First-principles data

DD-r²SCANH with spin-orbit coupling run on clinosafflorite (cobalt diarsenide) finished: calculated VBM–CBM gap = 0.34 eV; vs expt.: band gap = 0.35 eV (thermal gap, approximate)